Task: estimate the DFT-PBEsol result for orthorhombic PdPtGeSi [Pmn2_1].
Answer: formation energy -0.6 eV per atom

Q: What does MACE-MPA-0 (machine-learned potential) give for cubic Zn4TeSe3 [P-43m]?
A: The formation energy is -0.6 eV per atom.

Task: estimate the DFT (LDA) result for SnSiGeC3 [Cm].
Answer: volume 12 Å³ per atom

Q: What does DFT-r2SCAN give for the (001) surface of orthorhombic WGeSi [Cmcm] (11.5 Å film)?
A: The calculated band gap is 0.0 eV.

Task: estimate the DFT (LDA) result for a neutral Ge vacancy (next to 3 Ge and 1 Si) in monoclinic SnSi3Ge4 [Pm] (32-atom cell, from the pure elements) (remark: doubtful: it includes the strain energy of another functional's geometry).
Answer: formation energy 1.3 eV

Task: estimate the DFT-r2SCAN result for the (11-20) surface of zirconium carbosulfide MAX phase (5.1 Å film).
Answer: work function 3.3 eV

Task: estimate the DFT-PBEsol result for the (10-10) surface of Al6SbP2As3 [P31m] (6.0 Å film).
Answer: surface energy 0.8 J/m²

Q: What does vdW-DF2 give for tetragonal SnZnMgSiN4 [I-4] (remark: doubtful: it includes the strain energy of another functional's geometry)?
A: The energy of mixing from Mg2SnSiN4 and Zn2SnSiN4 in the I-4 structure is -5.295 meV/atom.

Q: What does DFT-r2SCAN give for a neutral Sb vacancy in In4Sb3As [P-43m] (32-atom cell, from the pure elements) (remark: doubtful: it includes the strain energy of another functional's geometry)?
A: The formation energy is 2.6 eV.

Q: What does PET-OMat-S (machine-learned potential) give for orthorhombic Ni2GeSi [Pmn2_1]?
A: The shear modulus (Hill average) is 56.29 GPa and the Young's modulus (Hill average) is 149.9 GPa.

Task: estimate the PBE0@PBE result for trigonal AlGa2As3 [P3m1].
Answer: calculated widest gap near the Fermi level 1.851 eV and calculated gap between filled and empty levels 1.851 eV

Task: estimate the Tersoff (force field) result for the (11-20) surface of rhombohedral CSi3 [R3m] (4.9 Å film).
Answer: surface energy 1.1 J/m²

Q: What does DFT (LDA) give for an atomically thin sheet of hexagonal boron phosphide (BP) [P6_3/mmc] (2 layers)?
A: The ionization potential is 5.4 eV.

Q: What does PBEsol+D3 give for a neutral O vacancy in γ-lithium metaborate (32-atom cell, from the pure elements) (remark: doubtful: it includes the strain energy of another functional's geometry)?
A: The formation energy is 7.2 eV.

Task: estimate the PET-OMAD-S (machine-learned potential) result for the (001) surface of cuprostibite (dicopper antimonide) (12.3 Å film).
Answer: surface energy 0.5 J/m²

Q: What does revPBE give for a (111)-oriented film of cobalt (Co) (about 10 Å thick)?
A: The net magnetic moment is 1.7 μB per atom.